According to r2SCAN+rVV10, a free-standing (001) film of 7 cation layers cut from monoclinic (P21/c) ZrO2 (bare) (remark: the same calculation in HSE06 missed its lab check; the k-mesh can miss a band edge) has an ionisation energy (from the bulk band edge, mean of both faces) of 7.60 eV.
At the HSE06 on r2SCAN+rVV10 geometries level, a slab model of the orthorhombic Pca21 HfO2 (111) surface (free-standing, 3 cation layers) (polar axis c, in-plane lattice relaxed, with areas as cut, bare) (remark: this method missed its lab check; the k-mesh can miss a band edge) shows an ionisation energy (from the bulk band edge, polarization's positive face) of 7.35 eV and an ionisation energy (from the bulk band edge, polarization's negative face) of 8.82 eV.